Simulation summary

Compound & Case & Method & Remark & Bader charge of Ti (ground state) [e] & Bader charge of Ti (with the core hole, counting its charge) [e] \\
\hline
clean (001)-oriented C54 TiSi2 surface & surface Ti atom (bonded to 7 Si, and to S of the adsorbate; 0.1 Å below the adsorbate-free surface's top heavy atom) beside adsorbed atomic S, 0.64 nm⁻² coverage & r2SCAN on r2SCAN+rVV10 geometries & the thin slab distorts; the surface is metastable, as it has a lower form & 1.23 & 0.84 \\